Simulation summary

We ran a collision-limit estimate on ωB97M-V//PBE0-D3(BJ) on the gas-phase reaction Ir(hfac)(cod) → Ir(hfac) + cod (cod: 1,5-cyclooctadiene, hfac: hexafluoroacetylacetonato) (remark: not checked against measurements) and found that its log10 of an upper bound on the high-pressure rate constant in s⁻¹ (200 °C) is -32.4, its log10 of an upper bound on the high-pressure rate constant in s⁻¹ (300 °C) is -23.1 and its log10 of an upper bound on the high-pressure rate constant in s⁻¹ (400 °C) is -16.5.
We ran a collision-limit estimate on CCSD(T)//PBE0-D3(BJ) on the gas-phase reaction Ca(OtBu)2 → Ca(OtBu) + OtBu (remark: not checked against measurements) and found that its log10 of an upper bound on the high-pressure rate constant in s⁻¹ (200 °C) is -27.8, its log10 of an upper bound on the high-pressure rate constant in s⁻¹ (300 °C) is -19.7 and its log10 of an upper bound on the high-pressure rate constant in s⁻¹ (400 °C) is -14.1.
When the gas-phase reaction SbMe2(SiMe3) → SbMe2 + SiMe3 is calculated with a collision-limit estimate on ωB97M-V//PBE0-D3(BJ) (remark: not checked against measurements), the log10 of an upper bound on the high-pressure rate constant in s⁻¹ (200 °C) is -9.4, the log10 of an upper bound on the high-pressure rate constant in s⁻¹ (300 °C) is -4.5 and the log10 of an upper bound on the high-pressure rate constant in s⁻¹ (400 °C) is -1.1.
We ran a collision-limit estimate on CCSD(T)//PBE0-D3(BJ) on the gas-phase reaction [Al(NHMe)3]2 → 2 Al(NHMe)3 (remark: not checked against measurements) and found that its log10 of an upper bound on the high-pressure rate constant in s⁻¹ (200 °C) is -4.1, its log10 of an upper bound on the high-pressure rate constant in s⁻¹ (300 °C) is 0.1 and its log10 of an upper bound on the high-pressure rate constant in s⁻¹ (400 °C) is 3.1.
When the gas-phase reaction Cu(thd)2 → Cu(thd) + thd (thd: 2,2,6,6-tetramethyl-3,5-heptanedionato) is calculated with a collision-limit estimate on PBE0-D3(BJ) (remark: not checked against measurements), the log10 of an upper bound on the high-pressure rate constant in s⁻¹ (200 °C) is -14.1, the log10 of an upper bound on the high-pressure rate constant in s⁻¹ (300 °C) is -7.8 and the log10 of an upper bound on the high-pressure rate constant in s⁻¹ (400 °C) is -3.4.
When the gas-phase reaction [YF3]2 → 2 YF3 is calculated with a collision-limit estimate on ωB97M(2)//PBE0-D3(BJ) (remark: not checked against measurements), the log10 of an upper bound on the high-pressure rate constant in s⁻¹ (200 °C) is -9.8, the log10 of an upper bound on the high-pressure rate constant in s⁻¹ (300 °C) is -4.9 and the log10 of an upper bound on the high-pressure rate constant in s⁻¹ (400 °C) is -1.5.
When the gas-phase reaction CoCl2(OH2) → CoCl2 + H2O is calculated with a collision-limit estimate on PBE0-D3(BJ) (remark: not checked against measurements), the log10 of an upper bound on the high-pressure rate constant in s⁻¹ (200 °C) is 8.5, the log10 of an upper bound on the high-pressure rate constant in s⁻¹ (300 °C) is 9.7 and the log10 of an upper bound on the high-pressure rate constant in s⁻¹ (400 °C) is 10.6.
We ran a collision-limit estimate on PBE0-D3(BJ) on the gas-phase reaction GeMe2 → GeMe + Me (remark: not checked against measurements; a structure keeps a stray imaginary mode) and found that its log10 of an upper bound on the high-pressure rate constant in s⁻¹ (200 °C) is -11.4, its log10 of an upper bound on the high-pressure rate constant in s⁻¹ (300 °C) is -6.3 and its log10 of an upper bound on the high-pressure rate constant in s⁻¹ (400 °C) is -2.8.
We ran a collision-limit estimate on ωB97M(2)//PBE0-D3(BJ) on the gas-phase reaction SnH2F2 → SnH2F + F (remark: not checked against measurements) and found that its log10 of an upper bound on the high-pressure rate constant in s⁻¹ (200 °C) is -37.3, its log10 of an upper bound on the high-pressure rate constant in s⁻¹ (300 °C) is -27.8 and its log10 of an upper bound on the high-pressure rate constant in s⁻¹ (400 °C) is -21.1.
When the gas-phase reaction SnHCl3 → SnCl3 + H is calculated with a collision-limit estimate on CCSD(T)//PBE0-D3(BJ) (remark: not checked against measurements), the log10 of an upper bound on the high-pressure rate constant in s⁻¹ (200 °C) is -15.9, the log10 of an upper bound on the high-pressure rate constant in s⁻¹ (300 °C) is -10.3 and the log10 of an upper bound on the high-pressure rate constant in s⁻¹ (400 °C) is -6.2.
We ran a collision-limit estimate on r2SCAN-D4//PBE0-D3(BJ) on the gas-phase reaction SiCl(OMe)3 → SiCl(OMe)2 + OMe (remark: not checked against measurements) and found that its log10 of an upper bound on the high-pressure rate constant in s⁻¹ (200 °C) is -32.5, its log10 of an upper bound on the high-pressure rate constant in s⁻¹ (300 °C) is -23.4 and its log10 of an upper bound on the high-pressure rate constant in s⁻¹ (400 °C) is -17.0.
We ran a collision-limit estimate on ωB97M(2)//PBE0-D3(BJ) on the gas-phase reaction AuMe3(NH3) → AuMe3 + NH3 (remark: not checked against measurements) and found that its log10 of an upper bound on the high-pressure rate constant in s⁻¹ (200 °C) is 4.8, its log10 of an upper bound on the high-pressure rate constant in s⁻¹ (300 °C) is 7.0 and its log10 of an upper bound on the high-pressure rate constant in s⁻¹ (400 °C) is 8.5.
When the gas-phase reaction Ga(nBu)Cl2 → GaCl2 + nBu is calculated with a collision-limit estimate on ωB97M(2)//PBE0-D3(BJ) (remark: not checked against measurements), the log10 of an upper bound on the high-pressure rate constant in s⁻¹ (200 °C) is -14.1, the log10 of an upper bound on the high-pressure rate constant in s⁻¹ (300 °C) is -8.1 and the log10 of an upper bound on the high-pressure rate constant in s⁻¹ (400 °C) is -3.9.
We ran a collision-limit estimate on ωB97M-V//PBE0-D3(BJ) on the gas-phase reaction NbMeCl4 → NbCl4 + Me (remark: not checked against measurements) and found that its log10 of an upper bound on the high-pressure rate constant in s⁻¹ (200 °C) is 1.1, its log10 of an upper bound on the high-pressure rate constant in s⁻¹ (300 °C) is 4.0 and its log10 of an upper bound on the high-pressure rate constant in s⁻¹ (400 °C) is 6.1.
We ran a collision-limit estimate on r2SCAN-D4//PBE0-D3(BJ) on the gas-phase reaction BiCl2I → BiCl2 + I (remark: not checked against measurements) and found that its log10 of an upper bound on the high-pressure rate constant in s⁻¹ (200 °C) is -5.3, its log10 of an upper bound on the high-pressure rate constant in s⁻¹ (300 °C) is -1.5 and its log10 of an upper bound on the high-pressure rate constant in s⁻¹ (400 °C) is 1.1.
When the gas-phase reaction AlMe2(OCH2CF3) → AlMe2 + OCH2CF3 is calculated with a collision-limit estimate on r2SCAN-D4//PBE0-D3(BJ) (remark: not checked against measurements), the log10 of an upper bound on the high-pressure rate constant in s⁻¹ (200 °C) is -33.5, the log10 of an upper bound on the high-pressure rate constant in s⁻¹ (300 °C) is -24.3 and the log10 of an upper bound on the high-pressure rate constant in s⁻¹ (400 °C) is -17.8.